First-principles data

SCAN+rVV10 predicts that Zr4AlGe (I422) has an E_form of -0.63 eV/atom.
MS0 predicts that CoRh₂Pt (#119) has an E_form of -0.04 eV/atom.
r2SCAN predicts that Ga₃Al₅As₄P₄ (#160) has an E_form of -0.61 eV/atom.
LDA predicts that BaSrZnSi (R3m) has an E_form of -0.33 eV/atom.
MACE-MPA-0 (machine-learned potential) predicts that Sr2IrRhN2 (Pmmm) has an E_form of -0.47 eV/atom.
vdW-DF3-opt1 predicts that ScAgAl (#187) has an E_form of -0.42 eV/atom.
OFR2 gives Zr₄CSb₂P (#164) an E_form of -1.02 eV/atom.
MS1 predicts that MgZnSn₂O₆ (#44) has an E_form of -1.65 eV/atom.